At the r²SCAN level, a sheet of MoSSe (two layers, parallel, Se over a hollow) (remark: doubtful) shows an electron affinity χ of 5.03 eV. At the r²SCAN+rVV10 level, a sheet of WS2 (two layers, turned 180°, S over S) shows an electron affinity χ of 3.91 eV.